{"compound": "O2 S3 Sr2 Y2", "space_group": "C2/m", "method": "PBEsol", "remark": "doubtful", "electron band mass [m₀]": 0.73}
{"compound": "cotunnite-type CdF₂", "system": "+3% equibiaxial strain in (010), other strain components zero", "experiment": "unstrained CdF2 (Fm-3m): electron mass 0.4 m_e", "method": "PBEsol", "electron band mass [m₀]": 0.33}
{"compound": "ordered Cs₀.₅Rb₀.₅CaSb", "space_group": "P4mm", "method": "r2SCAN", "remark": "doubtful", "electron band mass [m₀]": 0.65}
{"compound": "K2CaI4", "space_group": "I4/mmm", "method": "r2SCAN", "electron band mass [m₀]": 0.62}
{"compound": "moissanite-6H (SiC)", "experiment": "electron mass 0.61 m_e (6H)", "method": "LDA", "electron band mass [m₀]": 0.51}
{"compound": "InAl3P3Sb", "space_group": "Pmm2", "system": "+2% uniaxial strain along [001], other dimensions held", "method": "PBEsol", "remark": "doubtful", "electron band mass [m₀]": 0.30}
{"compound": "K2SrTa2O7", "space_group": "I4/mmm", "method": "r2SCAN", "electron band mass [m₀]": 0.46}
{"compound": "NaBiTi2O6", "space_group": "R3", "system": "+2.4% biaxial strain in the (0001) plane", "method": "r2SCAN", "remark": "doubtful", "electron band mass [m₀]": 1.05}
{"compound": "O4 Rb3 Sb1", "space_group": "Imm2", "system": "at the lattice parameters of Cs₃SbO₄", "method": "HLE16", "electron band mass [m₀]": 0.78}
{"compound": "Mg1 N2 Ti1", "space_group": "Pnma", "method": "PBEsol", "electron band mass [m₀]": 0.66}
{"compound": "MgHg2F6", "space_group": "P-31m", "method": "r2SCAN", "electron band mass [m₀]": 0.46}
{"compound": "LaTlS2", "space_group": "R-3m", "method": "r2SCAN", "electron band mass [m₀]": 1.05}
{"compound": "CBr4", "space_group": "C2/c", "system": "at 8 GPa", "method": "rVV10", "electron band mass [m₀]": 1.31}
{"compound": "O6 Pb1 Sr2 Zr1", "space_group": "R3", "method": "HSE06", "electron band mass [m₀]": 0.48}
{"compound": "Ga2 Li2 S6 Si1", "space_group": "Cc", "method": "SOGGA", "electron band mass [m₀]": 0.44}
{"compound": "In6GaSb7", "space_group": "R3", "method": "HSE06", "electron band mass [m₀]": 0.02}
{"compound": "Ca1 K2 Se2", "space_group": "P3̄m1", "method": "PBEsol+D3(BJ)", "electron band mass [m₀]": 0.24}
{"compound": "C10H8I2N2Pt", "space_group": "C2/c", "method": "HSE03", "remark": "doubtful", "electron band mass [m₀]": 2.74}
{"compound": "Ag1 Hg1 Rb1 Se2", "space_group": "I4̄m2", "method": "r2SCAN", "electron band mass [m₀]": 0.12}
{"compound": "N2 O1 Sc1 Ta1", "space_group": "P4mm", "system": "under 10 GPa", "method": "PBEsol", "electron band mass [m₀]": 0.25}
{"compound": "Bi2 Li1 Nb1 O6", "space_group": "P2₁/c", "method": "HSE06", "electron band mass [m₀]": 0.68}
{"compound": "H1 K1 P1", "space_group": "P1", "method": "r2SCAN", "remark": "doubtful: this method may have relaxed the cell to another structure than the given one", "electron band mass [m₀]": 0.52}
{"compound": "Ga2 Te5", "space_group": "I4/m", "system": "[001]–[100] shear strain: +3.38%", "method": "HSE06", "remark": "doubtful", "electron band mass [m₀]": 0.20}
{"compound": "C6 Fe1 P6 Pb2", "space_group": "P3̄", "method": "mBEEF", "electron band mass [m₀]": 0.43}